DFT results

When LaThRu2As2O2 (space group P4mm) is calculated with anisotropic Eliashberg theory in r2SCAN, the r2SCAN superconducting critical temperature from the anisotropic Eliashberg equations is 0.0 K.

We ran r2SCAN with the gap of HSE06, with independent particles on Nb3 O6 Ti1 (space group R-3, #148) and found that its film extinction coefficient at 365 nm is 1.35 and its n_film(365 nm) is 2.99.

When K2Cu2SeS (space group P-6m2) is calculated with r2SCAN+rVV10 with independent particles and HSE06's gap, the spread of the absorption onset energy E_onset between polarisations is 2.54 eV, the high-frequency dielectric constant ε∞ in the independent-particle approximation is 5.48, the theoretical maximum solar cell efficiency for a film 500 nm thick is 31.6 % and the α(589 nm) is 4.17 per μm.

We ran DFT (r2SCAN) on Ge1 Mo1 Zr1 (space group P-62m, #189) and found that its shear modulus of elasticity is 83 GPa and its Young's modulus of elasticity is 214 GPa.

When H1 Re3 (space group R-3c, #167) is calculated with revTPSS, the density ρ is 20.53 g/cm3 and the DOS at the Fermi level is 0.45 per eV per atom.

When Hf2 N3 Ti2 (space group C2/m, #12) is calculated with DFT (r2SCAN), the ΔHf is -1.75 eV atom⁻¹.

When CoCuBe4 (space group F-43m) is calculated with DFT-PBEsol, the ΔHf is -0.16 eV atom⁻¹.

When YNi2CuZn2 (space group Cmmm) is calculated with DFT (r2SCAN), the electrical resistivity due to phonon scattering at 300 K in the direction of highest conductivity, calculated with r²SCAN is 6.75 μΩ-cm, the resistivity ratio of the least conductive to the most conductive direction at the r2SCAN level is 2.11, the Ziman resistivity ρe-ph at T = 77 K (r²SCAN) is 1.63 μΩ-cm, the temperature coefficient of the phonon-limited resistivity at 300 K in r2SCAN is 0.359 % per K, the Drude relaxation time at 300 K (r2SCAN) is 15.9 fs and the plasma energy ħω_p (r2SCAN) is 5.48 eV.